Calculated properties

optB88-vdW//PBE0-D3(BJ) run on gas-phase reaction Al(C2H5)2Br → Al(C2H5)(CH2)Br + CH3 (remark: not checked against measurements) finished: reaction enthalpy at 298 K = 333.7 kJ/mol
CCSD(T)//PBE0-D3(BJ) run on the gas-phase reaction ZrCp2(NMe2)2 → ZrCp2H(NMe2) + MeN=CH2 (remark: not checked against measurements) finished: reaction enthalpy at 298 K = 149.2 kJ/mol
ωB97M-V//ωB97X-D3(BJ) run on the gas-phase ligand exchange HfCl4 + Zn(C2H5)2 → Hf(C2H5)Cl3 + Zn(C2H5)Cl (remark: not checked against measurements) finished: reaction enthalpy at 298 K = 19.1 kJ/mol, Gibbs energy of reaction at 100 °C and 1 bar = 12.7 kJ/mol, Gibbs energy of reaction at 200 °C and 1 bar = 11.1 kJ/mol, Gibbs energy of reaction at 300 °C and 1 bar = 9.4 kJ/mol, Gibbs energy of reaction at 400 °C and 1 bar = 7.8 kJ/mol
ωB97M-V//PBE0-D3(BJ) run on the gas-phase reaction Mo(CH2CHCH2)Cp(CO)2 → Mo(CH2CHCH2)Cp(CO) + CO (remark: this method missed its lab check; a ground state's spin is unsure) finished: reaction enthalpy at 298 K = 185.8 kJ/mol
PW6B95-D3(BJ)//ωB97X-D3(BJ) run on HfI₄ + SiCl₂ → Hf(SiCl₂I)I₃ (insertion, gas phase) (remark: the same calculation in ωB97M-V missed its lab check on transition metals' reaction enthalpies; the bond is only partly broken in the product) finished: reaction enthalpy at 298 K = -66.7 kJ/mol
PW6B95-D3(BJ)//ωB97X-D3(BJ) run on the gas-phase reaction Hf(CH3O)(MeCp)2(CH3) + cyclo[NHSiH2NHSiH2] → Hf(cyclo[NSiH2NHSiH2])(CH3O)(MeCp)2 + CH4, second reactant: a molecular model of a silazane ring of two Si; surface modeled: silicon nitride (remark: not checked against measurements; a structure keeps a stray imaginary mode) finished: reaction enthalpy at 298 K = -133.6 kJ/mol
PBE0-D3(BJ)//ωB97X-D3(BJ) run on gas-phase ligand exchange Rh(acac)(cod) + SiH2Cl2 → Rh(cod)Cl + SiH2ClOC(CH3)(CHC(CH3)(O)), acac: acetylacetonate, cod: 1,5-cyclooctadiene (remark: not checked against measurements) finished: reaction enthalpy at 298 K = 60.8 kJ/mol
CCSD(T)//PBE0-D3(BJ) run on gas-phase reaction AlH2(Me-amd) → AlH + HMe-amd, HMe-amd: N,N'-dimethylacetamidine, Me-amd: N,N'-dimethylacetamidinate (remark: not checked against measurements) finished: reaction enthalpy at 298 K = 304.5 kJ/mol
PBE0-D3(BJ) run on the gas-phase reaction Cr(acac)3 + HF → CrF(acac)2 + Hacac, acac: acetylacetonato (remark: not checked against measurements) finished: reaction enthalpy at 298 K = 77.4 kJ/mol, reaction entropy at 298 K and 1 bar = 71 J/(mol K)
CCSD(T)//PBE0-D3(BJ) run on the gas-phase reaction GeCl3(StBu) → GeCl3(SH) + Me2C=CH2 (remark: not checked against measurements) finished: reaction enthalpy at 298 K = 83.6 kJ/mol
ωB97M-V//PBE0-D3(BJ) run on the gas-phase reaction Y(iPr-fmd)3 + NH3 → Y(NH2)(iPr-fmd)2 + HiPr-fmd, iPr-fmd: N,N'-diisopropylformamidinato (remark: not checked against measurements) finished: reaction enthalpy at 298 K = 128.1 kJ/mol, Gibbs energy of reaction at 298 K and 1 bar = 100 kJ/mol, Gibbs energy of reaction at 500 K and 1 bar = 79 kJ/mol, Gibbs energy of reaction at 700 K and 1 bar = 56 kJ/mol
PBE0-D3(BJ) run on gas-phase reaction Ru(cymene)(chd) → Ru(cymene) + chd, chd: 1,3-cyclohexadiene, cymene: p-cymene (remark: not checked against measurements) finished: reaction enthalpy at 298 K = 352.7 kJ/mol, reaction entropy at 298 K and 1 bar = 223 J/(mol K)
ωB97M(2)//PBE0-D3(BJ) run on the gas-phase reaction Al(OMe)3 + NH3 → Al(NH2)(OMe)2 + MeOH (remark: not checked against measurements) finished: reaction enthalpy at 298 K = 42.5 kJ/mol
rev-vdW-DF2//PBE0-D3(BJ) run on the gas-phase reaction CH3NC(CH3)NCO → CH3NCCH2 + NHCO (remark: not checked against measurements) finished: reaction enthalpy at 298 K = 116.2 kJ/mol
CCSD(T)//ωB97X-D3(BJ) run on the gas-phase ligand exchange HfI4 + AlCl3 → HfClI3 + AlCl2I (remark: not checked against measurements) finished: reaction enthalpy at 298 K = 0.8 kJ/mol
r2SCAN-D4//PBE0-D3(BJ) run on gas-phase reaction Hhfac → CF3C(OH)CHCO + CF3, Hhfac: hexafluoroacetylacetone (enol), hfac: hexafluoroacetylacetonate (remark: not checked against measurements) finished: reaction enthalpy at 298 K = 347.5 kJ/mol
ωB97M(2)//PBE0-D3(BJ) run on gas-phase reaction Sr(iPr-amd)2 + H2O → Sr(OH)(iPr-amd) + HiPr-amd, iPr-amd: N,N'-diisopropylacetamidinato (remark: not checked against measurements) finished: reaction enthalpy at 298 K = 39.2 kJ/mol
PBE0-D3(BJ) run on gas-phase reaction NiCl2 + NH3 → NiCl(NH2) + HCl (remark: not checked against measurements) finished: reaction enthalpy at 298 K = 81.6 kJ/mol, reaction entropy at 298 K and 1 bar = 12 J/(mol K)
r2SCAN-D4//PBE0-D3(BJ) run on gas-phase reaction SbH2Et → SbH + C2H6 (remark: not checked against measurements) finished: reaction enthalpy at 298 K = 59.7 kJ/mol
ωB97M(2)//PBE0-D3(BJ) run on the gas-phase reaction TiCl3(NEt2) → TiHCl3 + EtN=CHMe (remark: not checked against measurements) finished: reaction enthalpy at 298 K = 228.3 kJ/mol
ωB97M-V//ωB97X-D3(BJ) run on vapor-phase ligand metathesis of SiHCl₃ with Zn(C₂H₅)₂ giving SiCl₃CH₂CH₃ and ZnH(C₂H₅) (remark: not checked against measurements) finished: reaction enthalpy at 298 K = -51.3 kJ/mol, Gibbs energy of reaction at 100 °C and 1 bar = -49.2 kJ/mol, Gibbs energy of reaction at 200 °C and 1 bar = -49.1 kJ/mol, Gibbs energy of reaction at 300 °C and 1 bar = -49.2 kJ/mol, Gibbs energy of reaction at 400 °C and 1 bar = -49.4 kJ/mol
r2SCAN-D4//PBE0-D3(BJ) run on gas-phase reaction Al(iPr)3 → AlH(iPr)2 + propene (remark: not checked against measurements) finished: reaction enthalpy at 298 K = 103.0 kJ/mol
r2SCAN-D4//PBE0-D3(BJ) run on gas-phase reaction Si(CH3)3(OC(CF3)(CHC(CF3)(O))) → Si(CH3)3(OH) + CF3CCC(CF3)O (remark: not checked against measurements) finished: reaction enthalpy at 298 K = 199.5 kJ/mol
optB88-vdW//PBE0-D3(BJ) run on gas-phase reaction SiH3CH2CHCH2 → SiH3CHCHCH2 + H (remark: not checked against measurements) finished: reaction enthalpy at 298 K = 343.7 kJ/mol